formula  system  theory  remark  segregation energy from a substitutional site in bulk Ti (negative if bound) [eV]
Cd at the (10-12)[1-210] symmetric tilt grain boundary in hcp Ti  substituting on the most compressed Ti site, one solute atom per 0.81 nm²  DFT (r2SCAN)  this method missed its lab check; the host has moments that may be an artifact  -0.08